Simulation summary

When the reaction Si-C + H2S → Si-SH + H-C of one molecule with one Si-C bond in amorphous SiOCN with 11% H (modelled as Si40O40N18C10H14) (at one 1.88 Å bond picked as typical, with the attacked Si bonded to 2 O, 1 N and 1 C, and the leaving C to 2 H and 2 Si at angles of 106°, 106° and 129° to the bond, in the product) is calculated with r2SCAN+rVV10 (remark: the glass is a bond-switching model), the interatomic distance from the attacked Si center to the leaving-group C is 2.81 Å, the distance between the attacked Si and the S of the molecule is 2.20 Å, the S(molecule)–H(transferred) distance is 2.74 Å and the d(C_leaving–H_transferred) is 1.09 Å.
We ran r2SCAN+rVV10 on the reaction Si-CH3 + H2S → Si-SH + CH4 of one molecule with one Si-CH3 bond in organosilicate glass (SiCOH) with CH3/Si = 1 (Si22C22O33H66 model) (at one 1.85 Å bond picked for a low transition state, with the attacked Si bonded to 2 O and 2 C, and the leaving C to 3 H and 1 Si at angles of 111°, 111° and 113° to the bond, with the molecule beside it, before it reacts) (remark: the glass is a bond-switching model) and found that its interatomic distance from the attacked Si center to the leaving-group C is 1.85 Å, its distance between the attacked Si and the S of the molecule is 4.02 Å, its S(molecule)–H(transferred) distance is 1.34 Å and its d(C_leaving–H_transferred) is 3.31 Å.
We ran r2SCAN+rVV10 on the reaction Si-C + HBr → Si-Br + H-C of one molecule with one Si-C bond in hydrogen-free silicon oxycarbide glass with 9 atomic percent carbon (simulated as Si42C10O64) (at one 1.88 Å bond picked for a low transition state, with the attacked Si bonded to 2 O and 2 C, and the leaving C to 4 Si at angles of 87°, 109° and 139° to the bond, with the molecule beside it, before it reacts) (remark: the glass is a bond-switching model) and found that its interatomic distance from the attacked Si center to the leaving-group C is 1.88 Å, its distance between the attacked Si and the Br of the molecule is 4.87 Å, its Br(molecule)–H(transferred) distance is 1.43 Å and its d(C_leaving–H_transferred) is 4.09 Å.
When the reaction Si-C + HBr → Si-Br + H-C of one molecule with one Si-C bond in a-SiC:H (42 at.% H, Si40C44H60) (at one 1.89 Å bond picked for a low product, with the attacked Si bonded to 4 C, and the leaving C to 1 H and 3 Si at angles of 84°, 113° and 116° to the bond, in the product) is calculated with r2SCAN+rVV10 (remark: the glass is a bond-switching model), the interatomic distance from the attacked Si center to the leaving-group C is 3.48 Å, the distance between the attacked Si and the Br of the molecule is 2.28 Å, the Br(molecule)–H(transferred) distance is 2.54 Å and the d(C_leaving–H_transferred) is 1.09 Å.